Compound & Space group & System & Method & Result \\
\hline
monoclinic SnZrO₄ & P2/c & temperature: 300 & DFT (r2SCAN) & lattice thermal conductivity along c at 300 K by the Boltzmann equation in r2SCAN 13.65 W/(m K) \\
BaGa2As2 & P21/c & - & r2SCAN+rVV10 & bulk modulus 45 GPa \\